MoAsO4 (Pna21), gap: HSE06, wavelength: 589, thickness: 500 by r2SCAN+U with independent particles and HSE06's gap, at long wavelengths => n(0) (IPA) 2.52, Δn(ω→0) in the IPA 0.448
Ca2SnI3 (P3m1), gap: HSE06, wavelength: 589, thickness: 500 by r2SCAN+rVV10 with independent particles and HSE06's gap, at long wavelengths => n(0) (IPA) 2.47, Δn(ω→0) in the IPA 0.248
B-type yttrium sesquioxide, gap: HSE06, wavelength: 420, thickness: 500 by r2SCAN with independent particles and HSE06's gap, at long wavelengths => n(0) (IPA) 1.95, Δn(ω→0) in the IPA 0.039; vs expt.: refractive index 1.97 (B, at 589 nm)
Ga3AlN4 (Pmn21), gap: G0W0, wavelength: 589, thickness: 500 by r2SCAN with independent particles and G0W0's gap, at long wavelengths => n(0) (IPA) 2.13, Δn(ω→0) in the IPA 0.024
CaBeC<sub>2</sub>O<sub>6</sub> (C222<sub>1</sub>), gap: HSE06, wavelength: 589, thickness: 500 by r2SCAN with independent particles and HSE06's gap, at long wavelengths => n(0) (IPA) 1.52, Δn(ω→0) in the IPA 0.080